Computed values

Si(001)/SiO2/Hf0.5Zr0.5O2 stack, O vacancy (charge 0; 0.1 Å into the amorphous SiO2 from the Si/SiO2 interface at the channel's upper face; nearest its centre are Si at 1.3 Å, Si at 1.3 Å and O at 2.2 Å) in a stack by PBEsol on HSE06 geometries (remark: atoms' shifts narrowly missed their lab check; one small model of the interface) → initial-state Si 2p binding-energy shift caused by the defect (one atom 3.6 Å from the defect's centre) 0.08 eV, initial-state Si 2p binding-energy shift caused by the defect (mean over 2 atoms 3.7 Å from the defect's centre) -0.05 eV, initial-state O 1s binding-energy shift caused by the defect (mean over 2 atoms 3.8 Å from the defect's centre) 0.00 eV, initial-state O 1s binding-energy shift caused by the defect (mean over 2 atoms 3.9 Å from the defect's centre) -0.01 eV, initial-state Si 2p binding-energy shift caused by the defect (one atom 4.2 Å from the defect's centre) -0.01 eV
coherent epitaxial Si0.5Ge0.5 film on Si(001), Ge vacancy (charge -2; 7.8 Å into the Si0.5Ge0.5 from the interface; nearest its centre are Si at 1.2 Å, Ge at 2.1 Å and Si at 2.1 Å) in a stack by PBEsol on HSE06 geometries (remark: atoms' shifts narrowly missed their lab check; one small model of the interface) → initial-state Si 2p binding-energy shift caused by the defect (one atom 1.2 Å from the defect's centre) 0.37 eV, initial-state Ge 2p binding-energy shift caused by the defect (mean over 2 atoms 2.1 Å from the defect's centre) -0.68 eV, initial-state Si 2p binding-energy shift caused by the defect (one atom 2.1 Å from the defect's centre) -0.43 eV, initial-state Si 2p binding-energy shift caused by the defect (one atom 3.5 Å from the defect's centre) -0.38 eV, initial-state Ge 2p binding-energy shift caused by the defect (mean over 2 atoms 3.5 Å from the defect's centre) -0.63 eV, initial-state Si 2p binding-energy shift caused by the defect (one atom 3.6 Å from the defect's centre) -0.18 eV
Si0.75Ge0.25(001) channel strained to Si with HfO2/SiO2 as gate dielectric, Si vacancy with added H (charge 0; spin moment 1 μB; 2.7 Å into the Si0.75Ge0.25 from the Si0.75Ge0.25/SiO2 interface at the channel's upper face; nearest its centre are H at 0.6 Å, Si at 2.0 Å and Si at 2.2 Å) in a stack by PBEsol on HSE06 geometries (remark: atoms' shifts narrowly missed their lab check; one small model of the interface; the alloy is an ordered stand-in) → initial-state Si 2p binding-energy shift caused by the defect (one atom 2.0 Å from the defect's centre) -0.26 eV, initial-state Si 2p binding-energy shift caused by the defect (one atom 2.2 Å from the defect's centre) 0.37 eV, initial-state Si 2p binding-energy shift caused by the defect (one atom 2.4 Å from the defect's centre) 0.50 eV, initial-state Si 2p binding-energy shift caused by the defect (one atom 2.9 Å from the defect's centre) -0.14 eV, initial-state Ge 2p binding-energy shift caused by the defect (one atom 3.5 Å from the defect's centre) -0.04 eV, initial-state Si 2p binding-energy shift caused by the defect (one atom 3.6 Å from the defect's centre, the lower in value of 2 sorts there) -0.04 eV
SiO2 film on (1-100)-oriented 4H-SiC, C vacancy (charge +2; 5.6 Å into the 4H-SiC from the interface; nearest its centre are Si at 1.9 Å, Si at 2.0 Å and Si at 2.0 Å) in a stack by PBEsol on HSE06 geometries (remark: atoms' shifts narrowly missed their lab check; one small model of the interface) → initial-state Si 2p binding-energy shift caused by the defect (one atom 1.9 Å from the defect's centre) 1.47 eV, initial-state Si 2p binding-energy shift caused by the defect (mean over 2 atoms 2.0 Å from the defect's centre) 1.44 eV, initial-state Si 2p binding-energy shift caused by the defect (one atom 2.1 Å from the defect's centre) 1.42 eV, initial-state C 1s binding-energy shift caused by the defect (mean over 4 atoms 3.0 Å from the defect's centre) 1.07 eV, initial-state C 1s binding-energy shift caused by the defect (mean over 3 atoms 3.1 Å from the defect's centre, the lower in value of 2 sorts there) 0.98 eV, initial-state C 1s binding-energy shift caused by the defect (mean over 5 atoms 3.1 Å from the defect's centre, the higher in value of 2 sorts there) 1.03 eV
model 3 of the SiO2/Si(001) interface, Si vacancy (charge -2; 3.4 Å into the Si from the interface; nearest its centre are Si at 0.8 Å, Si at 2.1 Å and Si at 2.2 Å) in a stack by PBEsol on HSE06 geometries (remark: atoms' shifts narrowly missed their lab check; one small model of the interface) → initial-state Si 2p binding-energy shift caused by the defect (one atom 3.7 Å from the defect's centre, the 4th highest in value of 4 sorts there) -1.09 eV, initial-state Si 2p binding-energy shift caused by the defect (mean over 2 atoms 3.7 Å from the defect's centre, the 3rd highest in value of 4 sorts there) -0.55 eV, initial-state Si 2p binding-energy shift caused by the defect (one atom 3.7 Å from the defect's centre, the 2nd highest in value of 4 sorts there) -0.46 eV, initial-state Si 2p binding-energy shift caused by the defect (one atom 3.7 Å from the defect's centre, the highest in value of 4 sorts there) -0.36 eV, initial-state Si 2p binding-energy shift caused by the defect (one atom 3.8 Å from the defect's centre, the 3rd highest in value of 3 sorts there) -0.79 eV, initial-state Si 2p binding-energy shift caused by the defect (one atom 3.8 Å from the defect's centre, the 2nd highest in value of 3 sorts there) -0.64 eV
m-HfO2(001)/a-SiO2 heterostructure, interstitial H (charge -1; 4.1 Å into the amorphous SiO2 from the interface; nearest its centre are H at 0.0 Å, Si at 1.5 Å and O at 2.5 Å) in a stack by PBEsol on HSE06 geometries (remark: atoms' shifts narrowly missed their lab check; one small model of the interface) → initial-state Si 2p binding-energy shift caused by the defect (one atom 4.0 Å from the defect's centre) -0.32 eV, initial-state Si 2p binding-energy shift caused by the defect (one atom 4.1 Å from the defect's centre) -0.27 eV
film of SiO2 on (001) Si0.75Ge0.25 fully strained to Si, Ge vacancy (charge -2; 7.7 Å into the Si0.75Ge0.25 from the interface; nearest its centre are Si at 1.2 Å, Ge at 2.1 Å and Si at 2.1 Å) in a stack by PBEsol on HSE06 geometries (remark: atoms' shifts narrowly missed their lab check; one small model of the interface; the alloy is an ordered stand-in) → initial-state Si 2p binding-energy shift caused by the defect (one atom 3.5 Å from the defect's centre, the highest in value of 3 sorts there) -0.46 eV, initial-state Si 2p binding-energy shift caused by the defect (one atom 3.6 Å from the defect's centre) -0.34 eV, initial-state Si 2p binding-energy shift caused by the defect (one atom 3.7 Å from the defect's centre, the lower in value of 2 sorts there) -0.41 eV, initial-state Si 2p binding-energy shift caused by the defect (one atom 3.7 Å from the defect's centre, the higher in value of 2 sorts there) -0.25 eV, initial-state Si 2p binding-energy shift caused by the defect (mean over 2 atoms 3.8 Å from the defect's centre) -0.63 eV, initial-state Si 2p binding-energy shift caused by the defect (one atom 3.9 Å from the defect's centre, the lower in value of 2 sorts there) -0.69 eV